Computed values

GW (G0W0 from PBE) predicts that silicon carbide (SiC) [No. 156] has a calculated energy gap of 2.59 eV. When SiC (phase not stated) is measured, the band gap is 3.2 eV.
GLLB-SC predicts that ZnMgSi₂N₄ [No. 4] (uniaxial strain ε = -4.5% along [001]) has a calculated energy gap of 5.79 eV.
HSEsol predicts that Pb3SnO [Pm-3m] has a calculated energy gap of 0.00 eV.
PBEsol gives ScTaNb2Mn2 [Imm2] (at 15 GPa) a calculated energy gap of 0.00 eV.